* Ba2Ag(BO3)2 (C2/m): r²SCAN rms vibrational amplitude of silver along a single axis at T = 298 K 0.091 Å, rms vibrational amplitude of barium along a single axis at T = 298 K 0.096 Å, rms vibrational amplitude of boron along a single axis at T = 298 K 0.093 Å, rms vibrational amplitude of oxygen along a single axis at T = 298 K 0.111 Å
* PdPtTeO6 (P-31c): r²SCAN rms vibrational amplitude of palladium along a single axis at T = 298 K 0.065 Å, rms vibrational amplitude of platinum along a single axis at T = 298 K 0.054 Å, rms vibrational amplitude of tellurium along a single axis at T = 298 K 0.056 Å, rms vibrational amplitude of oxygen along a single axis at T = 298 K 0.077 Å
* Cs3Lu2Cl9 (R-3c): r2SCAN+rVV10 rms vibrational amplitude of cesium along a single axis at T = 298 K 0.163 Å, rms vibrational amplitude of lutetium along a single axis at T = 298 K 0.126 Å, rms vibrational amplitude of chlorine along a single axis at T = 298 K 0.157 Å
* paramelaconite (Cu4O3): r²SCAN rms vibrational amplitude of copper along a single axis at T = 298 K 0.107 Å, rms vibrational amplitude of oxygen along a single axis at T = 298 K 0.098 Å
* γ-triphosphorus pentanitride (Imm2): r²SCAN rms vibrational amplitude of phosphorus along a single axis at T = 298 K 0.051 Å, rms vibrational amplitude of nitrogen along a single axis at T = 298 K 0.063 Å
* Bi3Se4Br (C2/m): r2SCAN+rVV10 rms vibrational amplitude of bismuth along a single axis at T = 298 K 0.131 Å, rms vibrational amplitude of selenium along a single axis at T = 298 K 0.119 Å, rms vibrational amplitude of bromine along a single axis at T = 298 K 0.144 Å
* SrAgP (P63/mmc): r²SCAN rms vibrational amplitude of strontium along a single axis at T = 298 K 0.098 Å, rms vibrational amplitude of silver along a single axis at T = 298 K 0.104 Å, rms vibrational amplitude of phosphorus along a single axis at T = 298 K 0.098 Å
* cubic Laves phase ScNi2: r²SCAN rms vibrational amplitude of scandium along a single axis at T = 298 K 0.087 Å, rms vibrational amplitude of nickel along a single axis at T = 298 K 0.076 Å
* SrAl12O19 (P63mc): r²SCAN rms vibrational amplitude of strontium along a single axis at T = 298 K 0.076 Å, rms vibrational amplitude of aluminum along a single axis at T = 298 K 0.057 Å, rms vibrational amplitude of oxygen along a single axis at T = 298 K 0.062 Å
* La4Pb3 (I-43d): r²SCAN rms vibrational amplitude of lanthanum along a single axis at T = 298 K 0.105 Å, rms vibrational amplitude of lead along a single axis at T = 298 K 0.104 Å
* rutile-type ruthenium dioxide: r²SCAN rms vibrational amplitude of ruthenium along a single axis at T = 298 K 0.048 Å, rms vibrational amplitude of oxygen along a single axis at T = 298 K 0.065 Å
* ZnMnFe4O8 (F-43m): r2SCAN+U rms vibrational amplitude of zinc along a single axis at T = 298 K 0.074 Å, rms vibrational amplitude of manganese along a single axis at T = 298 K 0.072 Å, rms vibrational amplitude of iron along a single axis at T = 298 K 0.068 Å, rms vibrational amplitude of oxygen along a single axis at T = 298 K 0.072 Å
* MnGeTeO6 (P-31c): r2SCAN+U rms vibrational amplitude of manganese along a single axis at T = 298 K 0.081 Å, rms vibrational amplitude of germanium along a single axis at T = 298 K 0.062 Å, rms vibrational amplitude of tellurium along a single axis at T = 298 K 0.057 Å, rms vibrational amplitude of oxygen along a single axis at T = 298 K 0.074 Å
* Rb2MnCrS4 (Fddd): r2SCAN+rVV10 rms vibrational amplitude of rubidium along a single axis at T = 298 K 0.165 Å, rms vibrational amplitude of manganese along a single axis at T = 298 K 0.137 Å, rms vibrational amplitude of chromium along a single axis at T = 298 K 0.119 Å, rms vibrational amplitude of sulfur along a single axis at T = 298 K 0.143 Å
* α-cadmium sulfate: r²SCAN rms vibrational amplitude of cadmium along a single axis at T = 298 K 0.115 Å, rms vibrational amplitude of sulfur along a single axis at T = 298 K 0.092 Å, rms vibrational amplitude of oxygen along a single axis at T = 298 K 0.121 Å
* LiGdP4O12 (C2/c): r²SCAN rms vibrational amplitude of lithium along a single axis at T = 298 K 0.114 Å, rms vibrational amplitude of gadolinium along a single axis at T = 298 K 0.075 Å, rms vibrational amplitude of phosphorus along a single axis at T = 298 K 0.076 Å, rms vibrational amplitude of oxygen along a single axis at T = 298 K 0.101 Å